First-principles data

Ag₂CdSe₄ in No. 88 was studied in DFT-LDA, where its volume equals 22 Å³/atom.

Within HSEsol, KInCl3 in R3 (-1% biaxial strain in the (0001) plane) is found to have a calculated smallest direct gap of 3.297 eV.

Within r2SCAN meta-GGA, Sc₂SiGeO₇ in No. 8 is found to have a formation energy of -3.1 eV/atom.

Ca₂GaSn in No. 123 was studied in OFR2, where its density of states within about 0.2 eV of the Fermi level equals 0.391 states/eV per atom and its mean Fermi velocity equals 8.039 10⁵ m/s.

Within PET-OMat-S (machine-learned potential), HgPAs in No. 160 (remark: doubtful: it relaxed to a cell whose proportions differ from the given one's by over 8%) is found to have a bulk modulus of 15 GPa.

Within HSE06 hybrid DFT, BaSrAlNbO6 in F-43m is found to have a calculated band gap of 4.5 eV.

Within rVV10, B₄P₃N in No. 44 (remark: doubtful: the cell and its end members may not have kept one structure) is found to have an energy of mixing from BN and BP in the Fmm2 structure of 175.4 meV/atom.

Cs6OTe2 in Fm-3m was studied in DFT-LDA, where its mean electron effective mass equals 0.31 m_e.

Within r2SCAN meta-GGA, Ga₃AlP₃N in No. 25 is found to have a formation energy of -0.5 eV/atom.

AlGaS₂Te in No. 9 was studied in evGW0@PBEsol, where its calculated band gap equals 3.5 eV.

Within MS1, Ga₃PAs₂ in No. 119 is found to have a volume of 22 Å³/atom.

Mg₂BeN₂ in No. 139 was studied in r2SCAN meta-GGA, where its calculated smallest direct gap equals 2.153 eV.